First-principles data

Calculations on Rb2MgCdAs2 (P-4m2) with r²SCAN+rVV10 yield an effective mass of electrons of 0.14 m_e.

With r2SCAN meta-GGA, we obtain for RaLi₃P₂ (No. 12) an effective mass of electrons of 0.66 m_e.

Calculations on Zn₂O₂F₄ (No. 12) with r²SCAN+rVV10 yield an effective mass of electrons of 6.30 m_e.

Calculations on ZnMnGe2O6 (P21/c) with r²SCAN+U yield an effective mass of electrons of 0.35 m_e.

With r²SCAN+U, we obtain for Sr3YCrO6 (R-3c) an effective mass of electrons of 2.30 m_e.

With r²SCAN+U, we obtain for Fe₂BaO₄ (No. 36) an effective mass of electrons of 48.00 m_e.

With r²SCAN+rVV10, we obtain for USr₂Li₃Se₆ (No. 12) an effective mass of electrons of 8.10 m_e.

Calculations on NASICON-type NaSn₂P₃O₁₂ (No. 167) with r2SCAN meta-GGA yield an effective mass of electrons of 0.48 m_e.

Calculations on KLiMn(CO3)(PO4) (P21) with r²SCAN+U yield an effective mass of electrons of 1.40 m_e.

With r²SCAN+U, we obtain for CrPbAsO₆ (No. 149) an effective mass of electrons of 5.00 m_e.

With r²SCAN+U, we obtain for Tm2MoSbO8 (Cmmm) an effective mass of electrons of 4.60 m_e.

With r²SCAN+rVV10, we obtain for ZnMgTeSe (No. 160) an effective mass of electrons of 0.17 m_e.

With r²SCAN+rVV10, we obtain for SrGdAgSe2S (Cmcm) an effective mass of electrons of 0.82 m_e.

With r²SCAN+rVV10, we obtain for C15H13N3O2S (P-1) an effective mass of electrons of 14.00 m_e.

Calculations on C₁₁H₉BrN₂O₂ (No. 2) with r²SCAN+rVV10 yield an effective mass of electrons of 4.70 m_e.

With r²SCAN+rVV10, we obtain for ScKFr₂Cl₆ (No. 225) an effective mass of electrons of 3.50 m_e.

With r²SCAN+rVV10, we obtain for Cs₂GeTe₄ (No. 62) an effective mass of electrons of 0.55 m_e.

Calculations on Pm₂NdCs₃S₆ (No. 12) with r²SCAN+rVV10 yield an effective mass of electrons of 0.50 m_e.

With r²SCAN+U, we obtain for CaMnB₂O₆ (No. 148) an effective mass of electrons of 9.60 m_e.

With r2SCAN meta-GGA, we obtain for KInW2O8 (P-3m1) an effective mass of electrons of 4.40 m_e.

With r2SCAN meta-GGA, we obtain for ReLaSrN₄ (No. 11) an effective mass of electrons of 1.30 m_e.

With r²SCAN+rVV10, we obtain for PtGe₂Te₂S₂ (No. 12) an effective mass of electrons of 0.18 m_e.

Calculations on V₄CrCoO₁₂ (No. 1) with r²SCAN+U yield an effective mass of electrons of 8.10 m_e.

Calculations on BiNdSr₂O₆ (No. 14) with r2SCAN meta-GGA yield an effective mass of electrons of 0.57 m_e.